Calculated properties

[r2SCAN ΔSCF on r2SCAN+rVV10 geometries] clean RuAl(110), surface Ru atom (bonded to 6 Al and 4 Ru, and to 2 C of the adsorbate; 0.2 Å above the adsorbate-free surface's top heavy atom) beside intact adsorbed thiophene, θ = 1.00 nm⁻² (remark: its lab check passed, but had no case like this; at best metastable, as a reacted form is lower): XPS chemical shift of Ru 3d5/2 from the substrate component = 0.31 eV, initial-state contribution to the substrate-referenced ruthenium 3d5/2 binding-energy shift = 0.32 eV, Ru 3d5/2 XPS shift due to final-state effects, measured from the substrate's own peak = -0.01 eV